C37H28O4 (I-4) was studied in r2SCAN+rVV10 shifted to the HSE06 gap, where its refractive index at 589 nm (E ⊥ c) equals 1.89 and its c-axis refractive index at 589 nm equals 1.77.